The ligand transfer F* + Ga(CH3)3 → CH3* + GaF(CH3)2, which hands CH3 to a top Zr atom (originally bonded to 6 F) on β-ZrF₄(100) surface (1.54 nm^2 surface supercell) was studied in rev-vdW-DF2//r²SCAN+rVV10 (remark: not checked against measurements), where its energy of the most strongly bound state found (relative to the separated reactants) equals -0.75 eV and its reaction energy (from the most strongly bound state found to the separated products) equals 1.78 eV.

The ligand transfer F* + SiCl2(CH3)2 → Cl* + SiFCl(CH3)2, which hands Cl to a top Hf atom (originally bonded to 6 F) on amorphous HfOF₂ (1.39 nm^2 surface supercell) was studied in r²SCAN+rVV10 (remark: not checked against measurements; one site of one small amorphous model), where its energy of the most strongly bound state found (relative to the separated reactants) equals -1.42 eV and its reaction energy (from the most strongly bound state found to the separated products) equals 1.21 eV.

The ligand transfer F* + AlCl(CH3)2 → Cl* + AlF(CH3)2, which hands Cl to a top Hf atom (originally bonded to 5 F and 3 O; already with 1 Cl in place of as many F) on fluorinated m-HfO₂(1̄11) with 18.3 F/nm² (1.31 nm^2 surface supercell) was studied in ωB97M-V//r²SCAN+rVV10 (remark: not checked against measurements; the starting surface has a lower form; the surface is metastable, as it has a lower form), where its energy of the most strongly bound state found (relative to the separated reactants) equals -1.94 eV.

The ligand transfer F* + AlCl(CH3)2 → CH3* + AlFCl(CH3), which hands CH3 to a top Ga atom (originally bonded to 5 F) on GaF₃(011̄2) at its fivefold site (2.01 nm^2 surface supercell) was studied in ωB97M-V//r²SCAN+rVV10 (remark: not checked against measurements), where its energy of the most strongly bound state found (relative to the separated reactants) equals -3.16 eV and its reaction energy (from the most strongly bound state found to the separated products) equals 2.74 eV.